InLi3H8N4 (I-4, no. 82) by DFT (PBEsol) => average electron effective mass 1.15 m_0